First-principles data

β-ZrF4(100), reaction Zr(dmae)2* + 2 F* → Zr vacancy + ZrF2(dmae)2(g) (dmae = 2-dimethylaminoethoxide) at a top Zr atom (originally bonded to 6 F), 1.54 nm² cell / r2SCAN+rVV10 (remark: not checked against measurements; a state may be metastable) / energy to desorb the etch product: 4.11 eV
baddeleyite-type HfO2, Cu dopant on a Hf site, charge -2, spin 1/2, about C1 symmetry, nucleus: Cu with 4 O at 1.91 to 2.11 Å, part of the defect and with the most spin / r2SCAN on HSE06 geometries (remark: transition-metal guests' couplings missed their lab check; much of the isotropic part may be the PAW potential's error; the orbital term is left out, and may be large) / isotropic ⁶³Cu HFCC: -301 MHz
clean TiN(100) surface, Hf atom (bonded to 4 Cl, and to N of the surface) of intact adsorbed HfCl4, θ = 0.86 nm⁻² / PBEsol ΔSCF on r2SCAN+rVV10 geometries (remark: its lab check passed, but had no case like this; its calibration, in a metal, may not carry over; less sure for a transition metal in a compound) / BE(Hf 4f7/2) relative to the Fermi edge with single-line experimental calibration: 15.74 eV
β-Si3N4(0001) with 6.0 OH and 6.0 NH per nm², carrying the product of O-H* + MoO2(acac)2 → O-MoO2(acac)* + Hacac, reaction MoO2(acac)* + H2 → MoHO2* + Hacac, slab cell with a surface area of 1.50 nm² / ωB97M-V//r2SCAN+rVV10 (remark: not checked against measurements; the slab has a lower form) / activation energy Ea referenced to the adsorbed state: 1.40 eV / apparent barrier (transition state vs. separated reactants): 1.36 eV / reaction energy to the adsorbed products, relative to the separated reactants: 0.88 eV / overall reaction energy, separated reactants to separated products: 1.71 eV / E_des of the gaseous product: 0.83 eV
Si-Si bond cleavage in SiH(SiH3)(OH)-SiH3 (a cluster model of silicon) by HF2⁻ in aqueous solution, 3 extra explicit H2O, [etchant] = 1 M, associative pathway / DLPNO-CCSD(T)/CBS//B3LYP-D4 plus ωB97M-V/SMD solvation (remark: this method missed its lab check) / Gibbs energy of activation at 25 °C taken as the largest increase from the reactants or any preceding minimum: 74.2 kJ/mol / common logarithm of the transition-state theory (TST) rate per bond per second in 1 molar etchant at 25 °C: -0.2
In-Ga-Zn oxide (amorphous, 3:2:1 metal atomic ratio), Ga atom (bonded to 5 O; 3.18 Å from the defect) at interstitial H (charge +1; as a hydroxyl; nearest metals Ga at 2.4 Å, In at 2.6 Å, In at 2.9 Å, In at 2.9 Å and In at 3.1 Å) / LAK on r2SCAN geometries (remark: such values missed their lab check; a learned potential made the glass; includes a lasting rearrangement of the glass) / ⁷¹Ga quadrupolar coupling constant C_Q: 3.3 MHz
the gas-phase reaction TeHCl → Te + HCl / PBE0-D3(BJ) (remark: not checked against measurements; spin-orbit coupling is treated only roughly) / 298 K reaction enthalpy: 97.6 kJ/mol / ΔrS(298 K, 1 bar): 97 J/(mol K)
reaction Co(tmeda)(C2H4)Cl* → Co(tmeda)Cl* + C2H4* on Al/Co-terminated CoAl(110), tmeda: tetramethylethylenediamine / harmonic transition-state theory on rev-vdW-DF2 (remark: this method missed its lab check on barriers; a pose with a barely broken bond is lower) / log₁₀ of the forward rate constant kf (s⁻¹) at 200 °C: 7.3 / log₁₀ of the forward rate constant kf (s⁻¹) at 300 °C: 8.5 / log₁₀ of the forward rate constant kf (s⁻¹) at 400 °C: 9.3
bcc W(100) roughened by 0.5 monolayer of its own atoms on random lattice sites, mean of 2 samples, 161 Å² surface cell / r2SCAN + Boltzmann transport (remark: this method missed its lab check; the bare face reconstructs in this cell) / diffusivity of surface scattering, 1 - p (0 if perfectly specular): 0.812 / Δρ·d per surface, thick-film limit: 15.79 μΩ cm nm
In-Ga-Zn oxide (amorphous, 5:1:6 metal atomic ratio), O atom (bonded to 1 In and 2 Zn at 1.90 to 2.22 Å), non-defective cell, melt-quench realization 4 / r2SCAN with semicore states (remark: such values missed their lab check; a learned potential made the glass) / ¹⁷O quadrupolar coupling constant C_Q: -3.26 MHz
an adlayer of EtCp on Mo(110), 1.12 nm² cell / rev-vdW-DF2 (remark: not checked against measurements; at best metastable in rev-vdW-DF2; a forced packing, past saturation) / ΔEf per adsorbate at 4.5 nm^-2 vs. CH4(g) and H2(g), mean: 5.96 eV
β-Ga2O3(100) slab in vacuum (6 cation layers, bulk space group C2/m), 12.2 × 3.0 × 5.8 Å cell setting, 2×1 lateral supercell, uptake of 4 H2O per 35 Å² of each surface / one-shot HSE06 on r2SCAN+rVV10 orbitals and geometries (remark: not checked against measurements; some molecules are loosely bound and turn easily; sensitive to the arrangement of H; the k-mesh can miss a band edge) / electron affinity measured from the bulk EC to the mean of the two surface vacuum levels: 3.45 eV